Q: What does optB88-vdW give for a Pt-on-Cu substitution (Pt_Cu) in θ-Al₂Cu (space group I4/mcm) (Pt doping level: 25%)?
A: The density of states within about 0.4 eV of the Fermi level is 0.348 states/eV per atom.

Task: estimate the WC result for Mo substituting for Re in hcp Re (space group P63/mmc) (1 in 36).
Answer: density of states within about 0.4 eV of the Fermi level 0.849 states/eV per atom

Task: estimate the optB88-vdW result for Sb substituting for Se (site 2 of 3) in SnPt2Se6 (space group P-3m1) (16.7% Sb).
Answer: density of states within about 0.4 eV of the Fermi level 0.279 states/eV per atom

Task: estimate the rVV10 result for Nb substituting for Ta in TaWO4 (space group P-6m2) (1 in 4).
Answer: density of states within about 0.4 eV of the Fermi level 0.335 states/eV per atom

Q: What does DFT-PBE give for tetragonal Zr₂CrB₂ (space group P4/mbm) (remark: not the ground state)?
A: The density of states within about 0.4 eV of the Fermi level is 0.694 states/eV per atom, the spin polarisation near the Fermi level is -36.20 % and the largest spin moment on one atom is 0.975 μB.

Q: What does DFT-r2SCAN give for a neutral Ti vacancy (site 2 of 2) in ZrTi4N5 (space group C2/m) (30-atom cell)?
A: The density of states within about 0.4 eV of the Fermi level is 0.322 states/eV per atom.

Task: estimate the DFT-PBEsol result for a neutral Ti-site vacancy (V_Ti) in tetragonal TiNbRu₂ (space group P4/mmm) (32-atom supercell).
Answer: density of states within about 0.4 eV of the Fermi level 0.582 states/eV per atom

Task: estimate the PW91 result for tetragonal Zr₂Ga (space group I4/mcm).
Answer: density of states within about 0.4 eV of the Fermi level 1.024 states/eV per atom

Q: What does LAK give for orthorhombic RuCu₂Al₆ (space group Cmmm)?
A: The density of states within about 0.4 eV of the Fermi level is 0.416 states/eV per atom.

Task: estimate the DFT-PBE result for face-centered cubic Ag (remark: doubtful).
Answer: density of states within about 0.4 eV of the Fermi level 0.273 states/eV per atom

Q: What does DFT-r2SCAN give for Ba substituting for Th in ThGe2 (space group Cmmm) (10% Ba)?
A: The density of states within about 0.4 eV of the Fermi level is 0.341 states/eV per atom.

Task: estimate the DFT-r2SCAN result for Sc substituting for Zr in ZrNbF6 (space group Fm-3m) (1 in 4) (remark: doubtful).
Answer: density of states within about 0.4 eV of the Fermi level 0.832 states/eV per atom

Q: What does DFT-PBEsol give for a neutral O interstitial in IrO2 (space group P42/mnm) (24-atom cell)?
A: The density of states within about 0.4 eV of the Fermi level is 0.461 states/eV per atom.

Q: What does DFT-PBEsol give for a neutral W-on-Nb antisite in NbWTe4 (space group P-6m2) (24-atom cell) (remark: doubtful)?
A: The density of states within about 0.4 eV of the Fermi level is 0.361 states/eV per atom.

Q: What does DFT-PBE give for a neutral Ti-site vacancy (V_Ti) in rock salt TiN (32-atom supercell)?
A: The density of states within about 0.4 eV of the Fermi level is 0.412 states/eV per atom.

Task: estimate the DFT-PBEsol result for an Al-on-Ga substitution (Al_Ga) in hexagonal Co₃Ga (space group P6₃/mmc) (1 of 6 replaced).
Answer: density of states within about 0.4 eV of the Fermi level 1.346 states/eV per atom, spin polarisation near the Fermi level -65.47 %, net spin moment of the cell 22.35 μB and largest spin moment on one atom 1.289 μB